Simulation summary

Compound  Method  Result
GaN, doped with 10^18 cm⁻³ Mg and 10^16.75 cm⁻³ Ge, grown at 700 °C with anion share 1  Ours   (r²SCAN)  Fermi energy at 300 K 0.178 eV; acceptor depth 0.218 eV
10^15.5 cm⁻³ Al-doped GeO$_2$ from growth at 1000 °C and anion share 1  HSE (33% exact exchange) defect energies in mass-action equations  Fermi energy at 300 K 0.698 eV; log10 of the number of compensating elementary charges per cm³ 14.92
10^20 cm⁻³ Li-doped ZnO from growth at 1300 °C and anion share 1  VASP (PBEsol)  Fermi energy at 300 K 0.0654 eV; log₁₀(solubility/cm⁻³) 21.48; supersaturation Δμ -0.877 eV